Computed values

Formula, System, Functional, Remark, Result
amorphous oxide of In and Zn in the atomic ratio 5:1, "In atom (bonded to 5 O; 3.28 Å from the defect) at interstitial H (charge -1; as H on metal; nearest metals In at 1.8 Å, In at 2.2 Å, In at 2.8 Å, In at 3.0 Å and In at 3.3 Å)", LAK on r2SCAN geometries, "such values missed their lab check, which had only other elements; a learned potential made the glass; the structure isn't a minimum in HSE06; usually not the lowest form at this charge", indium-115 quadrupolar coupling C_Q 209 MHz
amorphous In-Zn oxide (In:Zn = 2:1), "In atom (bonded to 5 O at 2.05 to 2.40 Å), defect-free, quenched sample 5", r2SCAN, "such values missed their lab check, which had only other elements; a learned potential made the glass", indium-115 quadrupolar coupling C_Q 376 MHz; EFG asymmetry parameter η 0.47
"In-Ga-Zn oxide (amorphous, 2:1:2 metal atomic ratio)", "In atom (bonded to 5 O; 3.13 Å from the defect) at interstitial H (charge -1; as H on metal; nearest metals Ga at 1.6 Å, Ga at 1.9 Å, Zn at 3.1 Å, In at 3.1 Å and Ga at 3.4 Å)", r2SCAN, "such values missed their lab check, which had only other elements; a learned potential made the glass; usually not the lowest form at this charge; includes a lasting rearrangement of the glass", indium-115 quadrupolar coupling C_Q 168 MHz; EFG asymmetry parameter η 0.19
"In-Ga-Zn oxide (amorphous, 3:1:1 metal atomic ratio)", "In atom (bonded to 5 O; 3.39 Å from the defect) at an O vacancy holding one H (charge +1; as H on metal; the missing O was bonded to 2 In and 2 Zn; nearest metals Zn at 1.7 Å, Zn at 1.8 Å, In at 2.5 Å, In at 2.7 Å and Zn at 3.6 Å)", HSE06 on r2SCAN geometries, "such values missed their lab check, which had only other elements; a learned potential made the glass", indium-115 quadrupolar coupling C_Q -225 MHz
a-InGaZnO4 model prepared by cooling at 3 K/ps, "In atom (bonded to 6 O; 3.06 Å from the defect) at interstitial H (charge +1; as a hydroxyl; nearest metals Ga at 2.4 Å, Zn at 2.5 Å, In at 2.6 Å, In at 3.1 Å and Zn at 3.1 Å)", HSE06 on r2SCAN geometries, "such values missed their lab check, which had only other elements; a learned potential made the glass", indium-115 quadrupolar coupling C_Q -180 MHz
"In-Ga-Zn oxide (amorphous, 5:1:3 metal atomic ratio)", "In atom (bonded to 6 O; 3.63 Å from the defect) at an O vacancy with one H 3.0 Å away (charge -1; as H on metal; the missing O was bonded to 1 Ga and 2 Zn; the metals nearest to the vacant site are Ga at 1.6 Å, Zn at 1.7 Å, Zn at 2.0 Å, Zn at 3.0 Å and Zn at 3.2 Å)", HSE06 on r2SCAN geometries, "such values missed their lab check, which had only other elements; a learned potential made the glass; it may ionize in a larger cell; metals trap two of the electrons, and in HSE06 such forms are almost never as stable as charge +1; the sign means little, as η is near 1", indium-115 quadrupolar coupling C_Q 252 MHz
amorphous oxide of In and Ga in the atomic ratio 1:1, "In atom (bonded to 5 O; 3.72 Å from the defect) at an O vacancy with one H 3.3 Å away (charge -1; as H on metal; the missing O was bonded to 1 In and 2 Ga; the metals nearest to the vacant site are In at 1.5 Å, Ga at 1.7 Å, Ga at 2.7 Å, Ga at 3.5 Å and In at 3.7 Å)", LAK on r2SCAN geometries, "such values missed their lab check, which had only other elements; a learned potential made the glass; metals trap two of the electrons, and in HSE06 such forms are almost never as stable as charge +1", indium-115 quadrupolar coupling C_Q 148 MHz
amorphous In-Ga oxide (In:Ga = 1:2), "In atom (bonded to 6 O at 2.02 to 2.39 Å), defect-free, quenched sample 5", r2SCAN, "such values missed their lab check, which had only other elements; a learned potential made the glass; the sign means little, as η is near 1", indium-115 quadrupolar coupling C_Q -314 MHz; EFG asymmetry parameter η 0.95